Computed values

compound & space group & system & theory & remark & result \\
\hline
TiB2 & P6/mmm & Ru migration by the interstitial mechanism & r2SCAN & not checked against measurements & barrier to migration parallel to the (001) plane 0.34 eV; barrier to long-range 3D migration 2.00 eV \\
tetragonal YC2 & I4/mmm & r2SCAN structure & PBEsol + Boltzmann transport with a constant relaxation time & the same calculation in r2SCAN missed its lab check on Hall coefficients for a constant mean free path & 295 K ordinary Hall coeff. (low field, B along a, − for electrons, + for holes) -2.92 ×10⁻¹⁰ m³/C; initial slope dρ_H/dB of the ordinary Hall resistivity at 295 K for B ∥ c (negative if electron-like) -1.62 ×10⁻¹⁰ m³/C; ordinary Hall coefficient R0 in the weak-field limit at 295 K, averaged over directions (negative for electron-like carriers) -2.49 ×10⁻¹⁰ m³/C \\
MgO & Fm-3m & in shear on (111) along [-1-12], other stresses relaxed & r2SCAN & this method missed its lab check; in r2SCAN an instability sets in before the peak & theoretical shear strength at the first true-stress peak 17.1 GPa; ratio of ideal shear strength to shear modulus 0.138 \\
a free-standing (100) film of 4 cation layers cut from non-polar orthorhombic (Pbcn) Hf0.5Zr0.5O2 & - & indexed on a 4.9 × 5.7 × 5.2 Å cell, Hf and Zr in alternate planes, bare & LDA on r2SCAN+rVV10 geometries & not checked against measurements & E_surf (mean of both faces) 2.06 J/m²; relative energy with the bulk monoclinic (P21/c) phase set to zero 1145.7 meV per cation; E_rel of the parent crystal (reference: bulk monoclinic P21/c) 194.4 meV per cation; magnitude of the vacuum-level step across the film 0.00 eV \\
cleavage of the Si–C bond in Si(OSiH3)2(OH)-CH3, a molecular model of low-k organosilicate glass, by the OH⁻ ion in water & - & 3 further explicit waters, etchant at 1 mol/L, associative path & r2SCAN-D4/SMD//B3LYP-D4 & this method missed its lab check & largest free energy barrier at 25 °C measured from the reactants or any preceding minimum 139.5 kJ mol⁻¹; decadic logarithm of the Eyring–Polanyi rate per bond in s⁻¹ at 25 °C with etchant at 1 mol dm⁻³ -11.6 \\
amorphous Ga-Zn-O with Ga:Zn = 1:1 & - & Zn atom (bonded to 4 O; 2.24 Å from the defect) at an O vacancy (charge +2; the missing O was bonded to 1 Ga and 3 Zn; nearest metals Ga at 2.1 Å, Zn at 2.2 Å, Zn at 2.2 Å, Zn at 2.2 Å and Ga at 3.0 Å) & r2SCAN & such values missed their lab check; a learned potential made the glass; includes a lasting rearrangement of the glass & C_Q (e²qQ/h) of ⁶⁷Zn -18.0 MHz; EFG tensor asymmetry 0.56 \\
H-precovered Mo(110) (10.7 H per nm²) with adsorbed MoOF4 & - & 1.12 nm² cell & rev-vdW-DF2 & - & net adsorbate charge (Bader partitioning of the electron density) -1.70 e; work function change upon adsorption, ΔΦ 0.74 eV; highest harmonic vibrational frequency of the adsorbate 612 cm-1 \\
gas-phase reaction RhCl(PF3)2 + H2 → RhH(PF3)2 + HCl & - & - & transition-state theory on PBE0-D3(BJ)//ωB97M-V & not checked against measurements; the saddle lies below the separated products; oxidative addition wasn't searched & common logarithm of the pseudo-unimolecular rate constant in s⁻¹ at 200 °C with the co-reactant at 100 Pa -0.9; common logarithm of the pseudo-unimolecular rate constant in s⁻¹ at 300 °C with the co-reactant at 100 Pa 0.7; common logarithm of the pseudo-unimolecular rate constant in s⁻¹ at 400 °C with the co-reactant at 100 Pa 1.8 \\
rutile TiO2 with 2 Ti replaced by Sr and 2 oxygen vacancies in a supercell of 8 formula units & - & lowest arrangement found, stress-free, space group P1, the ideal rutile cell's axes a ≤ b, single domain at 0 K and fixed strain & r2SCAN+rVV10 with PBEsol's Born charges and ε∞ & this method missed its lab check; the rutile cell is probably only metastable; the rutile cell is partly reconstructed; functionals give different forms of the rutile cell; undoped rutile TiO2 comes out much too soft & lowest eigenvalue of ε(0) 12.0; intermediate principal value of the static permittivity tensor 24.9; static relative permittivity εr (maximum principal value) 30.7 \\
α-AlF3(01-12), five-coordinated site & - & reaction AlBr* + F* + HBr(g) → AlBr2* + HF(g) at a top Al atom (originally bonded to 5 F), 1.92 nm² cell & HSE06-D3(BJ)//r2SCAN+rVV10 & not checked against measurements; a state may be metastable & reaction energy for uptake of the ligand 0.46 eV \\
rhombohedral Sb2Te3 & - & phosphorus replacing tellurium, on the 6c site with 3 Sb neighbours at a mean 3.00 Å, with the pure elements as reservoirs & rev-vdW-DF2 with HSE06 band edges & an unsure finite-size correction; not checked against measurements & formation energy for EF in the middle of the band gap 0.53 eV; most stable charge state with the Fermi level at midgap -1 e \\
the reactant complex of the gas-phase reaction Al(CH3CH(CH3)O)(CH3)2 + SiF(OH)(OSiH3)2 → Al(OSiF(OSiH3)2)(CH3)2 + CH3CH(CH3)OH & - & singlet; second reactant: a molecular model of a silanol beside a fluoride; surface modeled: silica & PBE0-D3(BJ)//ωB97X-D3(BJ) & not checked against measurements & H_rel (298 K, separated reactants as zero) -93.6 kJ mol⁻¹ \\
missing O atom near the interface of amorphous HfO2 with amorphous SiO2 & - & 0.3 Å into the amorphous HfO2 from interface 1, total charge 0, reaction: the O vacancy + H2 → 2 H on its cations & r2SCAN & one path at one site in one model; the H2 is bound to the site; the reactants have a lower arrangement; not checked against measurements & forward activation energy 0.18 eV; total-energy change from initial to final state -1.18 eV \\
theta-CuAl2 & - & nickel replacing copper & PBEsol & not checked against measurements & hydrostatic strain-induced shift in formation energy at ΔV/V = -1.5% -29 meV; hydrostatic strain-induced shift in formation energy at ΔV/V = +1.5% 28 meV; formation energy shift under -2% in-plane biaxial strain on (001) -52 meV; formation energy shift under +2% in-plane biaxial strain on (001) 37 meV; formation energy change ΔE_form (uniaxial stress ∥ [100], -1% strain) -8 meV; formation energy change ΔE_form (uniaxial stress ∥ [100], +1% strain) 6 meV \\
gas-phase reaction SnH3(SMe) → SnH2 + MeSH & - & - & transition-state theory on ωB97M(2)//PBE0-D3(BJ) & not checked against measurements & log10 k_uni (s⁻¹) in the high-pressure limit at 200 °C -7.2; log10 k_uni (s⁻¹) in the high-pressure limit at 300 °C -3.6; log10 k_uni (s⁻¹) in the high-pressure limit at 400 °C -1.0 \\
monoclinic ZrO2 & - & germanium–vacancy defect pair (Ge_Zr–V_O), charge -2, on the O site with 3 Zr at 2.05 to 2.16 Å & r2SCAN & such values missed their lab check, which had only other elements & defect-induced change in the 3d binding energy of one zirconium atom 2.5 Å from the center of the defect (initial-state model, relative to the perfect crystal) -0.82 eV; defect-induced change in the 3d binding energy of one zirconium atom 2.7 Å from the center of the defect (initial-state model, relative to the perfect crystal) -0.22 eV; defect-induced change in the 3d binding energy of one zirconium atom 4.0 Å from the center of the defect (initial-state model, relative to the perfect crystal) -0.42 eV; defect-induced change in the 3d binding energy of one zirconium atom 4.3 Å from the center of the defect (initial-state model, relative to the perfect crystal) -0.47 eV; defect-induced change in the 3d binding energy of one zirconium atom 4.4 Å from the center of the defect (initial-state model, relative to the perfect crystal) -0.48 eV \\